{"compound": "W-doped β-Ga2O3 (C2/m, 2.5% of Ga sites substituted, 9.5×10²⁰ cm⁻³)", "system": "periodically repeated neutral dopants, site with 6 O neighbors, r2SCAN lattice constants of the pristine host, no SOC", "method": "TASK on r2SCAN geometries", "remark": "the same calculation in HSE06 missed its lab check; other states lie between the host-like edges", "calculated bandgap shift upon doping, measured between the host-like band edges [eV]": 0.091}
{"compound": "ZnSe", "system": "bromine-for-selenium substitution", "method": "DD-RSH-CAM", "d_min(Br–Zn), q = +1 [Å]": 2.63, "off-center distance of the Br dopant, charge state +1 [Å]": 0.01}
{"compound": "surface dissociation of adsorbed Cl2 to 2 adsorbed Cl atoms on the silicon-terminated (111) facet of NiSi2", "method": "RPBE//rev-vdW-DF2", "remark": "no saddle, as the path falls straight to the products; a reactant or product has no intact minimum", "E_a,app along the proposed path (gas-phase reactant as reference) [eV]": -0.35}
{"compound": "4H-SiC", "system": "complex formed by a boron-for-carbon substitution and a nitrogen-for-carbon substitution, charge-state-specific ground-state geometry", "method": "DFT-r2SCAN", "remark": "its two charges lie on unlike sites or axes; not checked against measurements", "(+/0) thermodynamic transition level above the valence band edge [eV]": 0.08, "rate of change with pressure of E_T − E_V for the (+1/0) level [meV/GPa]": 1, "∂(E_CBM − ε(+1/0))/∂P [meV/GPa]": 1}
{"compound": "HfO2 in the tetragonal P42/nmc structure with Al replacing 6.25% of the cations, charge-balanced by vacancies on 1.56% of the O sites", "system": "lattice-matched to the polar phase's (111) plane under -2% biaxial strain, own minimum-energy orientation, cation disorder from a single Hf30Al2O63 SQS", "method": "HSE06 on r2SCAN+rVV10 geometries", "remark": "not checked against measurements; the tetragonal cell is distorted, and is tetragonal only on average", "calculated band gap (counting any defect levels) [eV]": 5.87}
{"compound": "bare rutile TiO2(110)", "system": "ordered monolayer of the thiol C12H26S (R-SH → RS* + H*, R = dodecyl, H* on a surface anion)", "method": "rev-vdW-DF2", "remark": "this kind of calculation missed its lab check; sensitive to the slab's thickness; at one density or more, not every molecule is bonded to the surface; at one density or more, protons moved, so the layer isn't quite the equation's product", "coverage Γ of lowest E per molecule (tested at 2.61, 3.49 and 5.23) [molecules/nm²]": 2.61}
{"compound": "gaseous RhH(CO)2", "system": "name: dicarbonylhydridorhodium", "method": "ωB97M-V//ωB97X-D3(BJ)", "Rh 4d weight in the excess-electron MO of the relaxed anion [%]": 29, "C 2p weight in the excess-electron MO of the relaxed anion [%]": 18, "Rh 5s weight in the excess-electron MO of the relaxed anion [%]": 16, "C 2s weight in the excess-electron MO of the relaxed anion [%]": 11, "H 1s weight in the excess-electron MO of the relaxed anion [%]": 8, "O 2p weight in the excess-electron MO of the relaxed anion [%]": 7}
{"compound": "GaSb", "system": "carbon-for-antimony substitution, charge state -1", "method": "DFT-r2SCAN", "separation between the carbon atom and each of its 4 nearest gallium atoms [Å]": 2.08, "force constant k of the C–Ga stretch (4 nearest Ga atoms) [eV/Å²]": 5.9}
{"compound": "Si–O bond scission by HF in water for the SiH2(OSiH3)–OSiH3 cluster model of hydrogen silsesquioxane (HSQ)", "system": "3 additional explicit H₂O, etchant at 1 mol L⁻¹, associative reaction path", "method": "LC-ωPBE-D3(BJ)/SMD//B3LYP-D4", "remark": "this method missed its lab check; the change with temperature is unreliable", "log₁₀(k_TST/s⁻¹) per bond (80 °C, [etchant] = 1 M)": 3.8}
{"compound": "Si-N bond-breaking reaction in wet etching of silicon nitride (modeled as a SiF3-N(SiH3)2 cluster) by aqueous HF2⁻ with NH4⁺", "system": "associative route in 1 M pre-associated etchant with 3 extra explicit solvent waters", "method": "ωB97M-V/SMD//B3LYP-D4", "remark": "this method missed its lab check; rough, as its top isn't a saddle; ωB97M-V's Si-N barriers are far below those from measured etch rates", "Gibbs free energy barrier at 25 °C (largest rise from the reactants or any preceding minimum) [kJ/mol]": 28.6, "log10 of the reaction rate per bond in 1/s from the Eyring equation at 25 °C with the preassociated etchant complex at 1 M": 7.8}
{"compound": "zinc-blende GeSi", "space_group": "F-43m", "system": "interstitial Na, with the pure elements as reservoirs", "method": "rev-vdW-DF2 with HSE06 band edges", "remark": "a lower state may be missing; not checked against measurements", "midgap formation energy [eV]": 1.54, "ground-state defect charge for E_F − E_V = E_g/2 [e]": 1}
{"compound": "transition state of the gas-phase reaction Hf(CH3)2Cp2 + SiH(NH2)3 → HfH(CH3)Cp2 + Si(CH3)(NH2)3", "system": "singlet path; second reactant: a molecular model of a hydride on nitride; surface modeled: silicon nitride", "method": "ωB97X-D3(BJ)", "Hf···C separation in the bond undergoing cleavage [Å]": 2.80, "Mayer bond order for the Hf-C bond being cleaved": 0.19, "Si···H separation in the bond undergoing cleavage [Å]": 1.71, "Mayer bond order for the Si-H bond being cleaved": 0.37, "length of the developing hafnium–hydrogen bond [Å]": 1.86, "BO_Mayer(Hf–H) of the forming bond": 0.55}
{"compound": "clean platinum (111) surface", "system": "bis(cyclopentadienyl)ruthenium adsorbed, 1.07 nm² surface unit cell", "method": "transition-state theory on rev-vdW-DF2//r2SCAN+rVV10", "remark": "this method missed its lab check on desorption; crowded by its periodic images; its electronic state is in doubt; the adsorbed molecule has a nearly broken bond", "activation energy for molecular desorption from the Arrhenius equation at 250 °C [eV]": 1.78, "log10[k_des,mol (s⁻¹)] at 150 °C": -3.1, "log10[k_des,mol (s⁻¹)] at 250 °C": 1.0, "log10[k_des,mol (s⁻¹)] at 350 °C": 3.7, "log10[k_des,mol (s⁻¹)] at 450 °C": 5.6}
{"compound": "amorphous InGaZnO4 (a-InGaZnO4)", "system": "O atom (bonded to 2 In and 1 Zn; 3.18 Å from the defect) at an O vacancy (charge 0; the missing O was bonded to 1 In, 1 Ga and 1 Zn; nearest metals In at 1.8 Å, Zn at 1.9 Å, Ga at 2.3 Å, In at 2.9 Å and In at 3.5 Å)", "method": "DFT-r2SCAN", "remark": "not checked against measurements; a learned potential made the glass; with the core hole its sign may differ", "initial-state chemical shift of the O 1s binding energy from its mean in the defect-free film [eV]": -0.46, "initial-state chemical shift of the O 1s XPS binding energy from the same atom's defect-free value [eV]": 0.00}
{"compound": "shorted capacitor of wurtzite Al0.67Sc0.33N (0001) on Ti-ended TiN(111) and under Al(111)", "system": "8 cation planes thick, ordered alloy with zigzag chains of the rarer cation, rock-salt TiN and fcc Al strained to fit the film, abrupt single-domain model, polarized away from the top interface", "method": "LDA on r2SCAN+rVV10 geometries", "remark": "not checked against measurements; the bottom electrode is strained by up to 5.6%; an electrode reconstructed", "E_z in the film (+z along the out-of-plane polarization) [MV/cm]": 3.6}
{"compound": "amorphous SiO2 of ordinary density, built by bond switching", "system": "one NH3 molecule, at one cell's bottleneck, in a ring of 7 Si and 7 O atoms, centred 2.23 Å from the nearest atom of the undisturbed glass, closest contact H to O 1.87 Å, at the transition state", "method": "r2SCAN+rVV10", "remark": "the glass is a bond-switching model; a lower path may be missing", "molecular Bader charge [e]": 0.03, "length of the molecule's longest bond [Å]": 1.017, "maximum atomic displacement of the glass [Å]": 0.29, "strain energy stored in the glass [eV]": 0.36}